SiGe (space group P63/mmc) by WC (remark: doubtful: it includes the strain energy of another functional's geometry) → energy difference ΔE with respect to the Cm phase 264.3 meV/atom
6H-SiC (space group P6<sub>3</sub>mc), initial space group P63mc by PBE → energy difference ΔE with respect to the Cm phase -627.6 meV/atom
zinc-blende GeC by r2SCAN → energy difference ΔE with respect to the Cm phase -405.7 meV/atom
ordered Mg<sub>0.5</sub>Zn<sub>0.5</sub>O (space group P3m1) by rigid-ion Morse (force field) → energy difference ΔE with respect to the Cm phase 0.48 meV/atom
O3 Si1 Zn1 (space group Ibam) by rigid-ion Morse (force field) → energy difference ΔE with respect to the Cm phase -233.7 meV/atom
SiSn (space group P63mc) by PBEsol (remark: doubtful: it includes the strain energy of another functional's geometry) → energy difference ΔE with respect to the Cm phase -100.5 meV/atom